DFT results

| Compound | Symmetry | System | Functional | Surface energy of the lowest termination of the easiest face at the Si-rich limit [J/m²] | Share of Si in the easiest face as seen from above at the Si-rich limit [%] |
|---|---|---|---|---|---|
| Sc5Si3 | P6_3/mcm | element: Si, rich: Si | r²SCAN | 1.35 | 40 |